## the product complex of the gas-phase protolysis Pt(CH2CHCH2)2 + CH3CH2OH → Pt(CH2CHCH2)(CH3CH2O) + CH3CHCH2, singlet
ωB97M-V//ωB97X-D3(BJ) results
remark: not checked against measurements
H(298 K) − ΣH(free reactants, 298 K): -11.9 kJ mol⁻¹

## the product complex of the gas-phase protolysis Rh(MeCp)(chd) + CH3SH → Rh(CH3S)(chd) + MeCpH, singlet; MeCpH: 1-methylcyclopentadiene, chd: 1,3-cyclohexadiene
r2SCAN-D4//ωB97X-D3(BJ) results
remark: not checked against measurements
H(298 K) − ΣH(free reactants, 298 K): 9.6 kJ mol⁻¹

## pre-reactive complex of the abstraction Ta(CH₃O)₅ + F → Ta(CH₃O)₄(HCHO) + HF in the gas phase, doublet state
r2SCAN-D4//ωB97X-D3(BJ) results
remark: not checked against measurements
H(298 K) − ΣH(free reactants, 298 K): -277.1 kJ mol⁻¹

## reactant complex of the gas-phase oxidative addition Ru(PhEt) + HBr → RuH(PhEt)Br, triplet; PhEt: ethylbenzene
r2SCAN-D4//ωB97X-D3(BJ) (ωB97X-V for some structures) results
remark: not checked against measurements
H(298 K) − ΣH(free reactants, 298 K): -68.6 kJ mol⁻¹